First-principles data

compound  symmetry  case  functional  result
LuPSe  Pnma  (100) surface  r2SCAN meta-GGA  valence band maximum below the vacuum level 6.03 eV
monoclinic ordered Zn2Hf0.875Ti0.125O4  C2/m  -  r²SCANh  net magnetization 0.00 Bohr magnetons per atom
trigonal bismuth telluroiodide (BiTeI)  P3m1  (11-20) face  r²SCAN+rVV10  surface energy per unit area 0.47 J m⁻²
monoclinic HfAl12Sr7O24Se2  Cm  -  r2SCAN meta-GGA  calculated band-gap energy 1.64 eV
Heusler AlNbCo2(111) surface  Fm-3m  -  r2SCAN meta-GGA  surface energy per unit area 2.99 J m⁻²
rhombohedral Ti15RhS32  R3m  -  r2SCAN meta-GGA  net magnetization 0.00 Bohr magnetons per atom
Zr3SnO8  P1  -  r2SCAN meta-GGA  calculated band-gap energy 4.06 eV
tetragonal chromium arsenate (CrAsO4)  I41md  -  r²SCAN+U  G 122 GPa; Young modulus 309 GPa
hexagonal Al7C3N3(0001) surface  P63mc  -  the study of adsorption in BEEF-vdW (on RPBE's structures)  standard deviation of the chlorine adsorption energy over the BEEF-vdW ensemble 0.32 eV
monoclinic ZnNa2GeO4  Pc  -  r2SCAN meta-GGA  bulk modulus B_0 78 GPa
tetragonal GaIn2P3  I-4m2  -  r2SCAN meta-GGA  density 4.56 g cm⁻³; energy above the lowest-energy combination of other phases 26 meV atom⁻¹; cohesive energy per atom 3.37 eV atom⁻¹
orthorhombic TiLa2O5  -  -  r2SCAN meta-GGA  elongation of the equilibrium morphology 1.3; flatness of the Wulff polyhedron 1.25; fractional area of the dominant set of symmetry-equivalent faces on the Wulff polyhedron 59 %; weighted surface energy of the Wulff shape 0.81 J m⁻²; formation energy at a particle size of 5 nm -3.571 eV atom⁻¹; sphericity (Wulff construction) 0.868